Computed values

GaN (P63mc), recoiling Ga atom, wurtzite structure, bonded to 4 N, 192-atom cell at 0 K, kicked along [0.91 -0.22 -0.69 -1], 48° from pointing at a bonded neighbour, on a line that passes 0.9 Å from the N atom 4.5 Å ahead, one trajectory after a recoil of 29.7 eV by r²SCAN molecular dynamics -> kinetic energy of the primary knock-on atom at 6.21 fs 27.13 eV, kinetic energy of the primary knock-on atom at 8.72 fs 25.24 eV, kinetic energy of the primary knock-on atom at 11.3 fs 23.39 eV, kinetic energy of the primary knock-on atom at 18.16 fs 19.12 eV, kinetic energy of the primary knock-on atom at 25.73 fs 14.70 eV, kinetic energy of the primary knock-on atom at 38.07 fs 10.11 eV